DFT results

Compound, Space group, System, Theory, Shortest V–V distance [Å], d_min(V–Si) [Å], Shortest Si–Si distance [Å]
vanadium disilicide, "P6_222, no. 180", "randomly placed V vacancies, c = 12.2/100 per lattice site, or 37% relative to V sites only", PBEsol, 2.95, 2.38, 2.31